crystal & space group & case & method & remark & result \\
\hline
orthorhombic CoFe$_2$Pd & Pmmm & - & MACE-MPA-0 (machine-learned potential) & - & lowest optical phonon at the zone centre (negative if imaginary) 65.01 cm⁻¹ \\
orthorhombic Ba$_2$Br$_2$O & Ibam & - & LDA & - & lowest optical phonon at the zone centre (negative if imaginary) 60.71 cm⁻¹ \\
rhombohedral arsenic triiodide (AsI$_3$) & R-3 & at 4 gigapascals & r2SCAN+D3(BJ) & - & lowest optical phonon at the zone centre (negative if imaginary) 53.88 cm⁻¹ \\
tetragonal AlO$_6$Pb$_2$Sb & P4/mmm & - & MACE-MPA-0 (machine-learned potential) & - & lowest optical phonon at the zone centre (negative if imaginary) -26.17 cm⁻¹ \\
cubic Ge$_3$Si$_5$ & P-43m & uniaxial strain ∥ [110]: -0.75% & PBEsol & - & lowest optical phonon at the zone centre (negative if imaginary) 91.63 cm⁻¹ \\
graphite (C) & P63/mmc & - & rVV10 & doubtful & lowest optical phonon at the zone centre (negative if imaginary) -49.55 cm⁻¹ \\
orthorhombic BaO$_6$SrZr$_2$ & Pmm2 & - & LDA & - & lowest optical phonon at the zone centre (negative if imaginary) -105.3 cm⁻¹ \\
BaPbPBr & Pmm2 & - & PBEsol & - & lowest optical phonon at the zone centre (negative if imaginary) -34.97 cm⁻¹ \\
hexagonal SeZr & P6$_3$/mmc & - & LDA & - & lowest optical phonon at the zone centre (negative if imaginary) 173.5 cm⁻¹ \\
GaAlSb2 & Pmc21 & +5.4% shear strain between [100] and [010] & MACE-MPA-0 (machine-learned potential) & - & lowest optical phonon at the zone centre (negative if imaginary) 44.12 cm⁻¹ \\
fluorite-type platinum dialuminide & Fm-3m & cell parameters taken from PtGa$_2$ & PET-OMAD-S (machine-learned potential) & - & lowest optical phonon at the zone centre (negative if imaginary) 234.8 cm⁻¹ \\
double perovskite Ba$_2$MoO$_6$Zn & - & at 12 gigapascals & PBEsol & - & lowest optical phonon at the zone centre (negative if imaginary) 120.8 cm⁻¹; mean electronic relative permittivity 5.506; long-wavelength refractive index (mean over directions) 2.346; birefringence (extraordinary less ordinary index) 0.000 \\